Computed values

Calculations on the Si-O pair (Si on Cu's site and interstitial O) in CuAl2 (I4/mcm) (θ phase structure, 96-site supercell, 3.09 Å apart, sharing 2 host neighbours, O beside 4 Al) with DFT (r2SCAN) yield a shortest oxygen-aluminum distance of 1.91 Å.